Simulation summary

Q: What does HSE06-D3(BJ)//r²SCAN+rVV10 give for HCOOH adsorbed on amorphous Al2O3 with 7.2 OH per nm² (1.11 nm² cell) (remark: not checked against measurements; includes a surface proton's move; one patch of a glass that a learned potential made; the slab has a lower form)?
A: The adsorption energy for molecular (undissociated) adsorption, negative if favorable is -1.27 eV.

Task: estimate the rev-vdW-DF2//r²SCAN+rVV10 result for tricarbonyl(trimethylenemethane)ruthenium adsorbed on a full inhibitor layer of hexafluoroacetylacetone (enol) (bound by Hhfac → C5HO2F6* + ½ H2; 2.7 per nm²), less one molecule per cell, on bare Cu(111) surface (1.48 nm² of surface per supercell) (remark: not checked against measurements; the inhibitors move aside, over an unknown barrier).
Answer: adsorption energy for molecular (undissociated) adsorption, negative if favorable -0.55 eV

Q: What does RPBE//r²SCAN+rVV10 give for ethanethiol adsorbed on bare W(110) surface (1.13 nm² of surface per supercell) (remark: not checked against measurements)?
A: The adsorption energy for molecular (undissociated) adsorption, negative if favorable is -0.89 eV.

Q: What does HSE06-D3(BJ)//r²SCAN+rVV10 give for dimethylbis(methylcyclopentadienyl)hafnium adsorbed on a full inhibitor layer of aniline (bound by aniline + OH* → C6H6N* + H2O; 4.2 per nm²) on amorphous HfO<sub>2</sub> with 6.7 OH/nm² (1.19 nm² of surface per supercell) (remark: not checked against measurements; crowded by its periodic images; one patch of a glass that a learned potential made)?
A: The adsorption energy for molecular (undissociated) adsorption, negative if favorable is -0.79 eV.

Task: estimate the optB88-vdW//r²SCAN+rVV10 result for bis(tert-butylimido)bis(dimethylamido)molybdenum adsorbed on AlN(0001), with NH2 on three in four of the top Al atoms and NH3 on the rest (1.00 nm² cell) (remark: not checked against measurements; crowded by its periodic images; the polar slab has an unscreened field).
Answer: adsorption energy for molecular (undissociated) adsorption, negative if favorable -1.28 eV

Task: estimate the rev-vdW-DF2//r²SCAN+rVV10 result for dimethylbis(methylcyclopentadienyl)hafnium adsorbed on a full inhibitor layer of (dimethylamino)trimethylsilane (bound by SiMe3(NMe2) + H* → SiC3H9* + C2H7N; 2.8 per nm²), less one molecule per cell, on amorphous SiO<sub>2</sub> with 4.1 OH/nm² (1.45 nm² of surface per supercell) (remark: not checked against measurements; one patch of a glass that a learned potential made; the slab has a lower form).
Answer: adsorption energy for molecular (undissociated) adsorption, negative if favorable -0.80 eV

Q: What does HSE06-D3(BJ)//r²SCAN+rVV10 give for SiH3(NSi2H6) adsorbed on amorphous Si<sub>3</sub>N<sub>4</sub> with 4.3 NH<sub>2</sub> and 4.3 NH per 100 Å² of surface (1.16 nm² of surface per supercell) (remark: not checked against measurements; one patch of a glass that a learned potential made; the slab has a lower form)?
A: The adsorption energy for molecular (undissociated) adsorption, negative if favorable is -0.91 eV.

Task: estimate the optB88-vdW//r²SCAN+rVV10 result for trimethylgallium adsorbed on a full inhibitor layer of aniline (bound by aniline → C6H6N* + ½ H2; 2.6 per nm²) on bare Mo(110) surface (1.54 nm² of surface per supercell) (remark: not checked against measurements).
Answer: adsorption energy for molecular (undissociated) adsorption, negative if favorable -0.76 eV

Task: estimate the optB88-vdW//r²SCAN+rVV10 result for tetrakis(ethylmethylamido)hafnium adsorbed on a full inhibitor layer of pyridine (bound by pyridine → pyridine*; 2.5 per nm²), less one molecule per cell, on bare Ru(0001) surface (1.57 nm² of surface per supercell) (remark: not checked against measurements).
Answer: adsorption energy for molecular (undissociated) adsorption, negative if favorable -1.43 eV

Q: What does rev-vdW-DF2//r²SCAN+rVV10 give for tricarbonyl(trimethylenemethane)ruthenium adsorbed on a full inhibitor layer of thiophene (bound by thiophene → C4H3S* + ½ H2; 3.9 per nm²) on bare TiN(100) surface (1.78 nm² of surface per supercell) (remark: not checked against measurements)?
A: The adsorption energy for molecular (undissociated) adsorption, negative if favorable is -0.58 eV.

Task: estimate the rev-vdW-DF2//r²SCAN+rVV10 result for aniline adsorbed on 2×1-reconstructed Si(100) with both atoms of each dimer terminated by one H apiece (1.18 nm² of surface per supercell) (remark: not checked against measurements).
Answer: adsorption energy for molecular (undissociated) adsorption, negative if favorable -0.38 eV

Q: What does optB88-vdW//r²SCAN+rVV10 give for (dimethylamino)trimethylsilane adsorbed on Si0.5Ge0.5(100), with OH on each dimer's Si and H on its Ge, on alternate sides of the row (1.22 nm² cell) (remark: not checked against measurements; one random arrangement of the alloy)?
A: The adsorption energy for molecular (undissociated) adsorption, negative if favorable is -0.99 eV.